Calculated properties

| Formula | Case | Method | Remark | Anisotropic component (A∥ − A_iso)/2 of the ⁹¹Zr hyperfine tensor [MHz] |
|---|---|---|---|---|
| m-ZrO2 | Os_Zr center, charge +1, spin 3/2, about C1 symmetry, nucleus: Zr with 7 O at 2.04 to 2.35 Å, 3.38 Å from the atom with the most spin | r2SCAN on HSE06 geometries | hardly checked against measurements for such a metal; the isotropic part lacks core polarization; in a test radical the isotropic part was over 25% off the all-electron value | -0.65 |